First-principles data

With r2SCAN, we obtain for BeHgZnTe3 in Imm2 (remark: without LO-TO splitting) an ω<sub>max</sub>(Γ) of 439 cm^-1. Calculations on LaFClI in R3m (+1.5% biaxial strain in the (0001) plane, other dimensions held) with HSE06+D3 (remark: without LO-TO splitting) yield an ω<sub>max</sub>(Γ) of 274 cm^-1.